Q: What does r2SCAN+U give for PbInMoF6 (P-31c)?
A: The mean electron effective mass is 1.10 m_e.

Q: What does r²SCAN give for Sr3Sc2Ge3O12 garnet?
A: The mean electron effective mass is 0.49 m_e.

Q: What does r²SCAN give for K5NpO5 (C2)?
A: The mean electron effective mass is 1.10 m_e.

Task: estimate the r²SCAN result for La2CuTiS5 (Cmc2_1).
Answer: mean electron effective mass 1.90 m_e

Task: estimate the r²SCAN result for LiAsSe2 (P1).
Answer: mean electron effective mass 0.31 m_e

Task: estimate the r²SCAN result for YAg2BiS4 (P2/m).
Answer: mean electron effective mass 0.27 m_e

Q: What does r2SCAN+rVV10 give for Rb3K2AuP2 (R-3m)?
A: The mean electron effective mass is 0.28 m_e.

Q: What does r2SCAN+rVV10 give for C8H9NO5S (P-1)?
A: The mean electron effective mass is 2.80 m_e.

Q: What does r²SCAN give for K4(O2)6Cl (Im-3)?
A: The mean electron effective mass is 3.70 m_e.

Task: estimate the r2SCAN+rVV10 result for AgHBr (Fmmm).
Answer: mean electron effective mass 0.96 m_e

Task: estimate the r2SCAN+rVV10 result for K3AuS2 (R-3c).
Answer: mean electron effective mass 0.57 m_e

Task: estimate the r2SCAN+rVV10 result for K3MoO(SH)S3 (Pmn2_1).
Answer: mean electron effective mass 2.80 m_e

Task: estimate the r2SCAN+U result for RbLiUCl6 (P-31c).
Answer: mean electron effective mass 43.00 m_e

Task: estimate the HSE06+SOC result for AgTaS3 (Cmcm).
Answer: mean electron effective mass 0.49 m_e

Task: estimate the r²SCAN result for Ho2LuN3 (P-3m1).
Answer: mean electron effective mass 0.19 m_e

Q: What does r2SCAN+U give for AgMnO2 (C2/m)?
A: The mean electron effective mass is 1.00 m_e.

Task: estimate the r²SCAN result for LiCu3ZrSe4 (P-43m).
Answer: mean electron effective mass 0.99 m_e

Q: What does r2SCAN+rVV10 give for NaTlSrCl6 (P-31c)?
A: The mean electron effective mass is 1.40 m_e.

Task: estimate the r²SCAN result for AgScS2 (P3m1).
Answer: mean electron effective mass 1.00 m_e

Task: estimate the r2SCAN+U result for Ni5(Se2O5)2(HSeO3)2Cl4 (C2/c).
Answer: mean electron effective mass 6.10 m_e

Q: What does r²SCAN give for CuCrGeS4 (Imma)?
A: The mean electron effective mass is 0.72 m_e.

Task: estimate the r²SCAN result for K2Pt(H2O2)(CN)4 (C2/c).
Answer: mean electron effective mass 0.54 m_e

Q: What does r²SCAN give for FrHS2O7 (P-1)?
A: The mean electron effective mass is 0.54 m_e.

Q: What does r2SCAN+rVV10 give for C10H8O4 (C2/c)?
A: The mean electron effective mass is 1.80 m_e.

Task: estimate the r²SCAN result for Li3BaReN3 (R-3).
Answer: mean electron effective mass 0.92 m_e

Q: What does r2SCAN+U give for NiPdF5 (P-1)?
A: The mean electron effective mass is 5.40 m_e.

Task: estimate the r²SCAN result for KCaPO4 (Pnma).
Answer: mean electron effective mass 0.60 m_e

Task: estimate the r²SCAN result for KCuO2 (Cmcm).
Answer: mean electron effective mass 1.60 m_e

Task: estimate the r²SCAN result for LiAgPb2F6 (R-3).
Answer: mean electron effective mass 0.92 m_e

Q: What does r2SCAN+rVV10 give for BaAg2GeSe3S (P1)?
A: The mean electron effective mass is 0.43 m_e.

Task: estimate the r2SCAN+rVV10 result for Ca3Br5Cl (Cmmm).
Answer: mean electron effective mass 0.85 m_e

Task: estimate the r2SCAN+rVV10 result for InAlS2 (C2/m).
Answer: mean electron effective mass 0.59 m_e